At the DD-PBE0 on HSE06 geometries level, the (Fe_Ga + H_i) complex in wurtzite gallium(III) nitride (P63mc) (charge +1, spin 5/2, about C3v symmetry, nucleus: Ga with 4 N at 1.90 to 2.01 Å and 1 Fe at 2.65 Å, 2.65 Å from the atom with the most spin, mean of 3 alike) (remark: the isotropic part lacks core polarization) shows an isotropic ⁶⁹Ga hyperfine coupling a of 2.01 MHz and an axial ⁶⁹Ga hyperfine coupling b (A∥ = a + 2b) of 0.84 MHz.
At the r2SCAN on HSE06 geometries level, F_i in InGaZnO4 (IGZO) (P2/m) (Ga and Zn ordered in rows, charge 0, spin 1/2, about Cs symmetry, nucleus: Ga with 4 O at 1.81 to 1.86 Å, 1.81 Å from the atom with the most spin) (remark: the isotropic part lacks core polarization; in a test radical the isotropic part was over 25% off the all-electron value) shows an isotropic ⁶⁹Ga hyperfine coupling a of -71.2 MHz and an axial ⁶⁹Ga hyperfine coupling b (A∥ = a + 2b) of 1.30 MHz.
According to r2SCAN on HSE06 geometries, C_i in ZB gallium(III) arsenide (charge +1, spin 1/2, about C2v symmetry, nucleus: Ga with 1 C at 1.90 Å and 2 As at 2.36 Å, 1.9 Å from the atom with the most spin) (remark: the isotropic part lacks core polarization; in a test radical the isotropic part was over 25% off the all-electron value) has an isotropic ⁶⁹Ga hyperfine coupling a of -107 MHz and an axial ⁶⁹Ga hyperfine coupling b (A∥ = a + 2b) of -2.19 MHz.
According to r2SCAN on HSE06 geometries, Ni on Ga's site in beta-Ga2O3 (C2/m) (charge -1, spin 1, on the Ga site with 6 O at a mean 2.00 Å, about Cs symmetry, nucleus: Ga with 6 O at 1.90 to 2.12 Å, 3.02 Å from the atom with the most spin, mean of 2 alike) (remark: the isotropic part lacks core polarization; in a test radical the isotropic part was over 25% off the all-electron value) has an isotropic ⁶⁹Ga hyperfine coupling a of -7.88 MHz and an axial ⁶⁹Ga hyperfine coupling b (A∥ = a + 2b) of 0.46 MHz.
According to PBEsol on HSE06 geometries, Ga_i in zinc blende gallium(III) phosphide (F-43m) (charge +2, spin 1/2, about Td symmetry, nucleus: Ga with 4 P at 2.33 to 2.47 Å and 1 Ga at 2.87 Å, 2.87 Å from the atom with the most spin, mean of 6 alike) (remark: the isotropic part lacks core polarization) has an isotropic ⁶⁹Ga hyperfine coupling a of 121 MHz and an axial ⁶⁹Ga hyperfine coupling b (A∥ = a + 2b) of 3.37 MHz.